First-principles data

crystal, space group, system, functional, result, measured
SrCaO4, C2, -, PBEsol, "lowest optical phonon frequency at Γ (imaginary shown as negative) 130.7 cm⁻¹; orientationally averaged electronic relative permittivity εr,∞ 3.439; orientationally averaged refractive index in the long-wavelength limit 1.854", -
RbCeS2, "R-3m, no. 166", "ε_[1-100] = +1.2%, uniaxial", MACE-MPA-0 (machine-learned potential), lowest optical phonon frequency at Γ (imaginary shown as negative) 64.25 cm⁻¹, -
Li3Zn, "I4/mmm, no. 139", -, PBEsol, lowest optical phonon frequency at Γ (imaginary shown as negative) 171.4 cm⁻¹, -
zinc blende boron monophosphide, "F-43m, no. 216", "ε_[110] = +2%, uniaxial", r2SCAN+D3(BJ)-ATM, "lowest optical phonon frequency at Γ (imaginary shown as negative) 799.6 cm⁻¹; orientationally averaged electronic relative permittivity εr,∞ 8.759; orientationally averaged refractive index in the long-wavelength limit 2.959", "unstrained BP (F-43m): refractive index 3.34 (at 458 nm, 298 K, Brewster angle); unstrained BP (zincblende, F-43m): electronic permittivity 8.6"
CuAu-ordered copper indium disulfide, "P-4m2, no. 115", -, PBEsol, lowest optical phonon frequency at Γ (imaginary shown as negative) 65.38 cm⁻¹, -
V4MoAl, "P4/mmm, no. 123", -, HISS, lowest optical phonon frequency at Γ (imaginary shown as negative) 60.69 cm⁻¹, -
MgLuPdAg, "F-43m, no. 216", -, PBEsol, lowest optical phonon frequency at Γ (imaginary shown as negative) 82.24 cm⁻¹; electron-phonon coupling constant λ 0.499; mean free path of electrons at 300 K 6.667 nm, -
TaRhPtCu, "F-43m, no. 216", -, PBEsol, lowest optical phonon frequency at Γ (imaginary shown as negative) 132.9 cm⁻¹, -